DFT results

We ran r2SCAN with HSE06 band edges on TiB in contact with 3C-SiC(110) (remark: this method failed its lab check) and found that its electron Schottky barrier is -0.03 eV and its hole Schottky barrier is 2.25 eV.
We ran r2SCAN with HSE06 band edges on TiTe in contact with ZnO(0001) (remark: this method failed its lab check) and found that its electron Schottky barrier is -0.23 eV and its hole Schottky barrier is 2.73 eV.
When P63/mmc Hf(10-11) on I4/mmm Pr2O2Te(103) is calculated with r2SCAN+rVV10 with HSE06 band edges (remark: this method failed a lab check: a barrier's change between two metals on one substrate; 4f levels left out), the electron Schottky barrier is 0.28 eV and the hole Schottky barrier is 1.97 eV.
We ran r2SCAN with HSE06 band edges on TiIr in contact with GaSb(110) (remark: this method failed its lab check) and found that its electron Schottky barrier is 0.12 eV and its hole Schottky barrier is 0.41 eV.
We ran r2SCAN with HSE06 band edges on ScPd in contact with InP(100) (remark: this method failed its lab check) and found that its electron Schottky barrier is 0.05 eV and its hole Schottky barrier is 1.28 eV.
We ran r2SCAN with HSE06 band edges on TiSi on AlGaN2(0001) (remark: this method failed its lab check) and found that its electron Schottky barrier is 1.15 eV and its hole Schottky barrier is 3.04 eV.
When 1L SnS/Mo(110) is calculated with r2SCAN+rVV10 with HSE06 band edges (remark: the sheet didn't stay whole; this method failed a lab check: a barrier's change between two contacts, against spectra), the electron Schottky barrier is 0.701 eV and the hole Schottky barrier is 1.437 eV.
When a Ti2AlN(0001) (P63/mmc)/Cu3NbS4(110) (P-43m) stack is calculated with r2SCAN+rVV10 with HSE06 band edges (remark: this method failed a lab check: a barrier's change between two metals on one substrate), the electron Schottky barrier is 0.62 eV and the hole Schottky barrier is 1.96 eV.